PtTiO4 (space group Cmmm), temperature: 300, mass of: Pt, mass: 47.9 / Boltzmann equation in r2SCAN+U, with Pt's mass set to 47.9 / r2SCAN+U Boltzmann-transport lattice thermal conductivity κ_lat at 300 K, averaged over x, y and z, with the mass of one element artificially changed: 25.79 W/(m K) / lattice thermal conductivity along the most conductive direction at 300 K from the Boltzmann transport equation (r2SCAN+U, atomic mass of one element changed): 42.59 W/(m K) / κ_lat along the lowest-conductivity axis (T = 300 K, BTE, r²SCAN+U, mass of one atomic species changed): 16.66 W/(m K) / κL,max/κL,min at 300 K with the mass of one element modified (r²SCAN+U, BTE): 2.56 / r2SCAN+U BTE mean phonon thermal conductivity κph at 300 K with no isotope disorder and the mass of one element substituted: 26.05 W/(m K) / mean relative phonon linewidth at 300 K (BTE, r2SCAN+U, one element's mass changed): 1.68 %
Fe2VF6 (space group P42/mnm), temperature: 300, grain: 50, mass of: V, mass: 184.0 / Boltzmann equation in r2SCAN+U, with V's mass set to 184 (remark: without scattering by spins) / r2SCAN+U Boltzmann-transport lattice thermal conductivity κ_lat at 300 K, averaged over x, y and z, with the mass of one element artificially changed: 6.67 W/(m K) / lattice thermal conductivity along the most conductive direction at 300 K from the Boltzmann transport equation (r2SCAN+U, atomic mass of one element changed): 7.14 W/(m K) / κ_lat along the lowest-conductivity axis (T = 300 K, BTE, r²SCAN+U, mass of one atomic species changed): 6.44 W/(m K) / κL,max/κL,min at 300 K with the mass of one element modified (r²SCAN+U, BTE): 1.11 / r2SCAN+U BTE mean phonon thermal conductivity κph at 300 K with no isotope disorder and the mass of one element substituted: 6.68 W/(m K) / a-axis lattice thermal conductivity at 300 K (BTE, r2SCAN+U, atomic mass of one element modified): 6.44 W/(m K)
Zn3MnO4 (space group I-42m), temperature: 300, mass of: Mn, mass: 65.4 / Boltzmann equation in r2SCAN+U, with Mn's mass set to 65.4 (remark: without scattering by spins) / r2SCAN+U Boltzmann-transport lattice thermal conductivity κ_lat at 300 K, averaged over x, y and z, with the mass of one element artificially changed: 32.13 W/(m K) / lattice thermal conductivity along the most conductive direction at 300 K from the Boltzmann transport equation (r2SCAN+U, atomic mass of one element changed): 32.81 W/(m K) / κ_lat along the lowest-conductivity axis (T = 300 K, BTE, r²SCAN+U, mass of one atomic species changed): 30.79 W/(m K) / κL,max/κL,min at 300 K with the mass of one element modified (r²SCAN+U, BTE): 1.07 / r2SCAN+U BTE mean phonon thermal conductivity κph at 300 K with no isotope disorder and the mass of one element substituted: 34.23 W/(m K) / a-axis lattice thermal conductivity at 300 K (BTE, r2SCAN+U, atomic mass of one element modified): 32.81 W/(m K)
Al1 B2 O6 W1 (space group R-3, #148), temperature: 300, grain: 20, mass of: Al, mass: 183.8 / Boltzmann equation in r2SCAN+U, with Al's mass set to 183.8 (remark: without scattering by spins) / r2SCAN+U Boltzmann-transport lattice thermal conductivity κ_lat at 300 K, averaged over x, y and z, with the mass of one element artificially changed: 26.65 W/(m K) / lattice thermal conductivity along the most conductive direction at 300 K from the Boltzmann transport equation (r2SCAN+U, atomic mass of one element changed): 28.70 W/(m K) / κ_lat along the lowest-conductivity axis (T = 300 K, BTE, r²SCAN+U, mass of one atomic species changed): 22.55 W/(m K) / κL,max/κL,min at 300 K with the mass of one element modified (r²SCAN+U, BTE): 1.27 / r2SCAN+U BTE mean phonon thermal conductivity κph at 300 K with no isotope disorder and the mass of one element substituted: 26.98 W/(m K) / a-axis lattice thermal conductivity at 300 K (BTE, r2SCAN+U, atomic mass of one element modified): 28.70 W/(m K)
Fe2 Hg1 O4 (space group Fd-3m, #227), temperature: 300, grain: 50, mass of: Hg, mass: 112.4 / Boltzmann equation in r2SCAN+U, with Hg's mass set to 112.4 (remark: without scattering by spins) / r2SCAN+U Boltzmann-transport lattice thermal conductivity κ_lat at 300 K, averaged over x, y and z, with the mass of one element artificially changed: 4.06 W/(m K) / lattice thermal conductivity along the most conductive direction at 300 K from the Boltzmann transport equation (r2SCAN+U, atomic mass of one element changed): 4.06 W/(m K) / κ_lat along the lowest-conductivity axis (T = 300 K, BTE, r²SCAN+U, mass of one atomic species changed): 4.06 W/(m K) / κL,max/κL,min at 300 K with the mass of one element modified (r²SCAN+U, BTE): 1.00 / r2SCAN+U BTE mean phonon thermal conductivity κph at 300 K with no isotope disorder and the mass of one element substituted: 4.07 W/(m K) / a-axis lattice thermal conductivity at 300 K (BTE, r2SCAN+U, atomic mass of one element modified): 4.06 W/(m K)
spinel Ni2GeO4, temperature: 300, mass of: Ge, mass: 28.1 / Boltzmann equation in r2SCAN+U+rVV10, with Ge's mass set to 28.1 (remark: without scattering by spins) / r2SCAN+U Boltzmann-transport lattice thermal conductivity κ_lat at 300 K, averaged over x, y and z, with the mass of one element artificially changed: 36.47 W/(m K) / lattice thermal conductivity along the most conductive direction at 300 K from the Boltzmann transport equation (r2SCAN+U, atomic mass of one element changed): 36.47 W/(m K) / κ_lat along the lowest-conductivity axis (T = 300 K, BTE, r²SCAN+U, mass of one atomic species changed): 36.47 W/(m K) / κL,max/κL,min at 300 K with the mass of one element modified (r²SCAN+U, BTE): 1.00 / r2SCAN+U BTE mean phonon thermal conductivity κph at 300 K with no isotope disorder and the mass of one element substituted: 37.60 W/(m K) / a-axis lattice thermal conductivity at 300 K (BTE, r2SCAN+U, atomic mass of one element modified): 36.47 W/(m K)